First-principles data

V_Hf in hafnium orthosilicate in I41/amd, tetragonal (charge -3, spin 1/2, about Cs symmetry, nucleus: Si with 4 O at 1.58 to 1.66 Å, 3.24 Å from the atom with the most spin) was studied in PBEsol on HSE06 geometries (remark: this charge is never the stable one; the isotropic part lacks core polarization), where its isotropic hyperfine interaction with the ²⁹Si nucleus equals 4.84 MHz and its A_dip(²⁹Si) (A∥ = A_iso + 2A_dip) equals -0.15 MHz.

An In atom (bonded to 5 O; to 6 O without the defect; 2.49 Å from the defect) at interstitial H (charge +1; as a hydroxyl; nearest metals In at 2.5 Å, In at 2.6 Å, Ga at 2.6 Å, In at 2.6 Å and In at 2.7 Å) in amorphous oxide of In and Ga in the atomic ratio 2:1 was studied in HSE06 on r²SCAN geometries (remark: such values missed their lab check, which had only other elements; a learned potential made the glass), where its quadrupole coupling constant C_Q of ¹¹⁵In equals 225 MHz.

cyclo[CH(SiH)CHCHCHCH] adsorbed on Si-terminated TiSi(210) (axes b < c < a) was studied in optB88-vdW//rev-vdW-DF2 (remark: the same calculation in rev-vdW-DF2 missed its lab check), where its energy of formation from SiH4(g), CH4(g) and H2(g) equals 4.84 eV.

Within rev-vdW-DF2//r²SCAN+rVV10, the reaction O-H* + O-Hf(NEtMe)3* → (O)2Hf(NEtMe)2* + HNEtMe (later ligand exchange; following O-H* + Hf(NEtMe)4 → O-Hf(NEtMe)3* + HNEtMe; the grafted Hf is bonded to two O of the surface) on hydroxylated monoclinic ZrO2(-111), with 4.5 bridging OH per nm² (1.33 nm² cell) (remark: r2SCAN+rVV10 missed its lab check on barriers) is found to have an E_a of 1.03 eV and a reverse barrier height with respect to the products in their adsorbed state of 0.32 eV.

The reaction Hf(NMe2)4 → C8H23HfN4* + H* (by C-H scission; Hf(NMe2)4 = tetrakis(dimethylamido)hafnium) at a full inhibitor layer of butanoic acid (bound by nPrCOOH → C4H7O2* + ½ H2; 6.3 per nm²), less one molecule per cell, on clean (0001) surface of ruthenium (cell footprint 1.57 nm²) was studied in rev-vdW-DF2//r²SCAN+rVV10 (remark: not checked against measurements), where its energy of the transition state with respect to the separated reactants equals 2.07 eV, its E_TS − E_IS, with the adsorbed state as initial state (IS) equals 2.56 eV and its ΔE_TS = E_TS(with inhibitor) − E_TS(without inhibitor), best site on each surface equals 4.90 eV.

Within transition-state theory on r²SCAN+rVV10, MoO2Cl2 adsorbed on a full inhibitor layer of 1,2-ethanedithiol (bound by ethanedithiol + OH* → C2H5S2* + H2O; 2.7 per nm²) on amorphous Al2O3 with 7.2 OH per nm² (1.11 nm² cell, gas at 10 Pa) (remark: not checked against measurements; one patch of a glass that a learned potential made; the slab has a lower form; with estimated vibrations) is found to have a log10 θ_eq of the intact molecule at 400 °C, neglecting reactions of -6.9.

Within LAK on r²SCAN geometries, an O atom (bonded to 1 In and 2 Ga at 1.83 to 2.07 Å) in amorphous oxide of In and Ga in the atomic ratio 1:1 (pristine, quenched model 2) (remark: such values missed their lab check; a learned potential made the glass) is found to have a C_Q(¹⁷O) of 5.37 MHz.

Within transition-state theory on HSE06-D3(BJ)//r²SCAN+rVV10, the reaction O-HfCl2(OH)* + H2O → O-HfCl(OH)2* + HCl (co-reactant's ligand exchange; following O-H* + HfCl4 → O-HfCl3* + HCl and then O-HfCl3* + H2O → O-HfCl2(OH)* + HCl; the grafted Hf is bonded to one O and one OH of the surface) on α-cristobalite SiO2(101) surface with a single-silanol density of 4.9 nm⁻² (cell cross-section 1.63 nm² parallel to the surface) (remark: r2SCAN+rVV10 missed its lab check on barriers; the products lie above the transition state) is found to have a log10 of the rate constant in s⁻¹ from the adsorbed state at 300 °C of 5.7 and a log10 of the rate constant in s⁻¹ from the adsorbed state at 400 °C of 7.0.

Within harmonic transition-state theory on RPBE//rev-vdW-DF2, *HCOOH → *HCOO + *H on CO*-precovered Rh(111), 6.0 CO* nm⁻² (1.01 nm² of surface per periodic cell) (remark: any barrier to entering the layer is left out) is found to have a log10 γ (reaction probability per gas-phase collision with the surface, no blocking by the layer, 300 °C) of -7.8.

An O atom (bonded to 4 In; 3.37 Å from the defect) at an O vacancy holding one H (charge -1; as H on metal; the missing O was bonded to 1 In, 1 Ga and 1 Zn; nearest metals In at 1.7 Å, In at 2.0 Å, In at 2.3 Å, Zn at 2.3 Å and Zn at 3.7 Å) in amorphous 5:1:6 indium-gallium-zinc oxide was studied in LAK on r²SCAN geometries (remark: such values missed their lab check; a learned potential made the glass; the structure isn't a minimum in HSE06; metals trap two of the electrons, and in HSE06 such forms are almost never as stable as charge +1), where its C_Q(¹⁷O) equals 1.94 MHz.

a single gas-phase pair of neutral Se and Tl atoms (spin treatment: unrestricted, state: lowest found) was studied in scalar-relativistic r²SCAN, where its ⟨S²⟩ at 0.35 Å equals 0.75, its ⟨S²⟩ at 0.4 Å equals 1.75, its ⟨S²⟩ at 0.45 Å equals 3.77, its ⟨S²⟩ at 0.5 Å equals 0.82, its ⟨S²⟩ at 0.6 Å equals 0.76 and its ⟨S²⟩ at 0.7 Å equals 0.76.

Tetrakis(dimethylamido)hafnium adsorbed on hydrogen-terminated 4H-SiC(0001) surface with one H bonded to each topmost Si (surface cell area 0.98 nm², p = 10 Pa) was studied in transition-state theory on r²SCAN+rVV10 (remark: not checked against measurements; on the hexagonally stacked one of this polytype's two terraces), where its log10 θ_eq of the intact molecule at 250 °C, neglecting reactions equals -10.4.